Computed values

Compound  System  Theory  Remark  Result
Cl occupying the oxygen site in a-InGaZnO$_{4}$ cooled from the melt at 3 K/ps  at an O site originally bonded to Ga at 1.84 Å, In at 2.06 Å, In at 2.12 Å  HISS  a learned potential made the glass; not checked against measurements; one site in one model; the ion has left its site, so it's more like an interstitial near a neutral vacancy; includes a lasting rearrangement of the glass  transition level below conduction band (+1/-1) -0.41 eV
O interstitial in amorphous In-Zn-O (In:Zn = 2:1)  at a site where it rests at charge 0 as a peroxide ion, with O bonded to In at 2.21 Å, In at 2.27 Å, In at 2.27 Å, and O bonded to In at 2.09 Å, In at 2.36 Å, In at 2.64 Å  HISS  a learned potential made the glass; not checked against measurements, and a related check on crystals missed; a single hole may be bound too weakly; one site in one model  transition level below conduction band (0/-1) 0.60 eV; transition level below conduction band (-1/-2) 1.63 eV; transition level above valence band (0/-1) 2.24 eV; transition level above valence band (-1/-2) 1.21 eV
N on O's site in amorphous In-Ga-Zn oxide (In:Ga:Zn = 3:2:1)  at an O site originally bonded to Ga at 2.00 Å, In at 2.15 Å, In at 2.17 Å, In at 2.23 Å  HSE06  a learned potential made the glass; not checked against measurements, and a related check on crystals missed; a single hole may be bound too weakly; one site in one model  transition level below conduction band (+1/0) 0.72 eV; transition level below conduction band (0/-1) 0.83 eV; transition level above valence band (+1/0) 1.47 eV; transition level above valence band (0/-1) 1.35 eV
hole-induced peroxide defect (self-trapped holes, net charge +2) in amorphous In-Ga-Zn oxide of atomic ratio In:Ga:Zn = 1:1:2  mean over sites at the top of the valence band  HISS  a learned potential made the glass; not checked against measurements, and a related check on crystals missed  transition level below conduction band (+2/0) 2.33 eV; transition level above valence band (+2/0) 1.07 eV
H interstitial in 10:1:1 (In:Ga:Zn) amorphous In-Ga-Zn oxide  mean over sites  DD-PBE0  a learned potential made the glass; not checked against measurements  transition level below conduction band (+1/-1, counting only the hydride at -1) -1.03 eV
interstitial O in amorphous In-Ga-Zn oxide (In:Ga:Zn = 1:4:1)  at a site where it rests at charge 0 as a peroxide ion, with O bonded to Ga at 1.91 Å, Zn at 1.94 Å, and O bonded to Ga at 1.86 Å, In at 2.26 Å  r²SCAN  a learned potential made the glass; not checked against measurements, and a related check on crystals missed; a single hole may be bound too weakly; one site in one model  transition level below conduction band (-1/-2) 1.40 eV; transition level above valence band (-1/-2) 0.43 eV
F on O's site in amorphous In-Ga-Zn oxide (In:Ga:Zn = 3:1:2)  at an O site originally bonded to Zn at 1.93 Å, Zn at 1.94 Å, In at 2.05 Å  HISS  a learned potential made the glass; not checked against measurements; one site in one model  transition level below conduction band (+1/-1) -0.78 eV
vacant O site in amorphous In–Zn oxide (In:Zn = 1:3)  mean over 10 sites with 1 In + 3 Zn around the O site  HSE06  a learned potential made the glass; not checked against measurements; the RPA puts such levels lower in energy; leaves out sites that trap nothing; some of its traps are shallow in r2SCAN, and may ionise in a larger cell  transition level below conduction band (+2/0, with both charges kept at one site) -0.16 eV
self-trapped holes (a peroxide at charge +2) in amorphous In-Ga-Zn oxide (In:Ga:Zn = 1:3:2)  on atoms within a few Å of an O site at the top of the valence band, originally bonded to Zn at 1.93 Å, Zn at 2.07 Å, In at 2.09 Å, Zn at 2.14 Å  r²SCAN  a learned potential made the glass; not checked against measurements, and a related check on crystals missed; one site in one model; the holes would rather be in the valence band  transition level below conduction band (+2/0) 1.96 eV; transition level above valence band (+2/0) -0.18 eV
V_O in a-In-Ga-Zn-O (In:Ga:Zn = 2:1:1)  171-atom sample no. 5  r²SCAN  a learned potential made the glass; not checked against measurements; the RPA puts such levels lower in energy; corrected for the glass's own relaxation  transition level below conduction band (+2/0, between each charge's most stable site) -0.10 eV
fluorine-on-oxygen substitutional defect in amorphous indium-gallium-zinc oxide (In:Ga:Zn molar ratio of 2:2:1)  at an O site originally bonded to In at 2.05 Å, In at 2.13 Å, In at 2.16 Å  HSE06 (relaxed in HSE06)  a learned potential made the glass; not checked against measurements; one site in one model  transition level below conduction band (+1/-1) -0.24 eV
substitutional N on the O site in amorphous In-Zn-O (In:Zn = 1:1)  at an O site originally bonded to Zn at 1.96 Å, In at 2.09 Å, In at 2.14 Å, Zn at 2.22 Å  DD-PBE0  a learned potential made the glass; not checked against measurements, and a related check on crystals missed; a single hole may be bound too weakly; one site in one model; includes a lasting rearrangement of the glass  transition level below conduction band (+1/0) 0.56 eV; transition level above valence band (+1/0) 2.18 eV
V_O in a-In-Ga-Zn-O (In:Ga:Zn = 2:3:1)  174-atom sample no. 7  DD-PBE0  a learned potential made the glass; not checked against measurements  transition level below conduction band (+2/0, between each charge's most stable site) 0.13 eV
nitrogen-on-oxygen substitutional defect in amorphous indium-gallium-zinc oxide (In:Ga:Zn molar ratio of 2:1:3)  at an O site originally bonded to In at 2.10 Å, In at 2.10 Å, Zn at 2.17 Å, In at 2.26 Å  HSE06  a learned potential made the glass; not checked against measurements, and a related check on crystals missed; the RPA puts such levels lower in energy; one site in one model  transition level below conduction band (+1/-1) 0.49 eV
O interstitial in amorphous In-Ga-O (In:Ga = 3:1)  at a site where it rests at charge 0 as a peroxide ion, with O bonded to In at 2.18 Å, In at 2.20 Å, In at 2.37 Å, and O bonded to Ga at 2.14 Å, In at 2.19 Å  r²SCAN  a learned potential made the glass; not checked against measurements, and a related check on crystals missed; the RPA puts such levels lower in energy; one site in one model  transition level below conduction band (0/-2) 0.38 eV
O interstitial in amorphous In-Ga-O (In:Ga = 2:1)  at a site where it rests at charge 0 as a peroxide ion, with O bonded to In at 2.15 Å, In at 2.15 Å, and O bonded to Ga at 1.93 Å, In at 2.30 Å  r²SCAN  a learned potential made the glass; not checked against measurements, and a related check on crystals missed; the RPA puts such levels lower in energy; one site in one model  transition level below conduction band (0/-2) 0.38 eV